Computed values

α-cristobalite SiO2(101) with 4.9 single silanols per nm², then modified (added HCl: 1.2 per nm²), recoil ejection of Cl from the surface, kick along the outward normal to the Cl atom, which has no covalent bonds to the surface and is outermost, 1.63 nm² cell at 0 K / r2SCAN molecular dynamics (remark: not checked against measurements; it's an ion on the surface but leaves neutral, so this includes moving an electron; from the kinematics of one elastic head-on hit from behind, so not a sputtering threshold) / minimum He ion energy to give the threshold recoil 16.7 eV / minimum Ne ion energy to give the threshold recoil 6.60 eV / minimum Ar ion energy to give the threshold recoil 6.13 eV / minimum Kr ion energy to give the threshold recoil 7.31 eV / minimum Xe ion energy to give the threshold recoil 9.12 eV / minimum electron energy to give the threshold recoil 90.6 keV
Si0.5Ge0.5(100)-(2×1), with one H on each dimer atom, then modified (added HCl: 1.6 per nm²), recoil ejection of Cl from the surface, kick along the outward normal to the Cl atom, which has 1 Cl-Si bond to the surface and is outermost, 1.22 nm² cell at 0 K / r2SCAN molecular dynamics (remark: not checked against measurements; from the kinematics of one elastic head-on hit from behind, so not a sputtering threshold) / minimum He ion energy to give the threshold recoil 13.2 eV / minimum Ne ion energy to give the threshold recoil 5.22 eV / minimum Ar ion energy to give the threshold recoil 4.85 eV / minimum Kr ion energy to give the threshold recoil 5.78 eV / minimum Xe ion energy to give the threshold recoil 7.21 eV / minimum electron energy to give the threshold recoil 72.8 keV
initially bare monoclinic HfO2(-111), then modified (O replaced by 2 Br: 3.1 per nm²), recoil ejection of Br from the surface, outermost Br coordinated to 1 Hf of the surface, kicked straight out along the normal, lateral cell area 1.31 nm², 0 K / r2SCAN molecular dynamics (remark: not checked against measurements; the fragment may still share charge with the slab where its flight was stopped; from the kinematics of one elastic head-on hit from behind, so not a sputtering threshold) / minimum He ion energy to give the threshold recoil 26.5 eV / minimum Ne ion energy to give the threshold recoil 7.49 eV / minimum Ar ion energy to give the threshold recoil 5.42 eV / minimum Kr ion energy to give the threshold recoil 4.82 eV / minimum Xe ion energy to give the threshold recoil 5.12 eV / minimum electron energy to give the threshold recoil 153 keV
clean (111) surface of aluminum, recoil ejection of Al from the surface, kick 25° from the outward normal at a random open azimuth to the Al atom, which has 9 Al-Al bonds to the surface and is outermost, 0.83 nm² cell at 0 K / r2SCAN molecular dynamics (remark: this method missed its lab check on differences between elements' cohesive energies; from the kinematics of one elastic head-on hit from behind, so not a sputtering threshold) / minimum He ion energy to give the threshold recoil 11.5 eV / minimum Ne ion energy to give the threshold recoil 5.26 eV / minimum Ar ion energy to give the threshold recoil 5.36 eV / minimum Kr ion energy to give the threshold recoil 6.99 eV / minimum Xe ion energy to give the threshold recoil 9.11 eV / minimum electron energy to give the threshold recoil 59.9 keV
initially bare Cu(100), then modified (added Cl: 1.0 per nm²), recoil ejection of Cl from the surface, kick along the outward normal to the Cl atom, which has 4 Cl-Cu bonds to the surface and is outermost, 1.01 nm² cell at 0 K / r2SCAN molecular dynamics (remark: this method missed its lab check on differences between elements' cohesive energies; the fragment may still share charge with the slab where its flight was stopped; from the kinematics of one elastic head-on hit from behind, so not a sputtering threshold) / minimum He ion energy to give the threshold recoil 10.1 eV / minimum Ne ion energy to give the threshold recoil 3.97 eV / minimum Ar ion energy to give the threshold recoil 3.69 eV / minimum Kr ion energy to give the threshold recoil 4.40 eV / minimum Xe ion energy to give the threshold recoil 5.49 eV / minimum electron energy to give the threshold recoil 56.3 keV
silicon (100) (clean p(2×2) asymmetric-dimer starting surface, HF uptake 1.7 nm⁻²), recoil ejection of H from the surface, H knocked outward at 0° to the surface normal, starting 0.07 Å below the highest atom, 1 H-Si bond to the substrate, 1.18 nm² supercell at 0 K / r2SCAN molecular dynamics (remark: this method missed its lab check on differences between elements' cohesive energies; from the kinematics of one elastic head-on hit from behind, so not a sputtering threshold) / minimum He ion energy to give the threshold recoil 5.58 eV / minimum Ne ion energy to give the threshold recoil 19.8 eV / minimum Ar ion energy to give the threshold recoil 37.3 eV / minimum Kr ion energy to give the threshold recoil 76.3 eV / minimum Xe ion energy to give the threshold recoil 119 eV / minimum electron energy to give the threshold recoil 1.65 keV
1L-WS2, recoil ejection of S from the surface, topmost S, bonded to 3 W atoms of the slab, initial velocity along the outward normal, 1.39 nm² supercell, T = 0 K / r2SCAN molecular dynamics (remark: not checked against measurements; from the kinematics of one elastic head-on hit from behind, so not a sputtering threshold) / minimum He ion energy to give the threshold recoil 16.3 eV / minimum Ne ion energy to give the threshold recoil 6.80 eV / minimum Ar ion energy to give the threshold recoil 6.52 eV / minimum Kr ion energy to give the threshold recoil 8.05 eV / minimum Xe ion energy to give the threshold recoil 10.2 eV / minimum electron energy to give the threshold recoil 86.8 keV
1L-MoS2, recoil ejection of S from the surface, kick 25° from the outward normal at a random open azimuth to the S atom, which has 3 S-Mo bonds to the surface and is outermost, 1.40 nm² cell at 0 K / r2SCAN molecular dynamics (remark: not checked against measurements; from the kinematics of one elastic head-on hit from behind, so not a sputtering threshold) / minimum He ion energy to give the threshold recoil 16.9 eV / minimum Ne ion energy to give the threshold recoil 7.02 eV / minimum Ar ion energy to give the threshold recoil 6.74 eV / minimum Kr ion energy to give the threshold recoil 8.31 eV / minimum Xe ion energy to give the threshold recoil 10.5 eV / minimum electron energy to give the threshold recoil 89.4 keV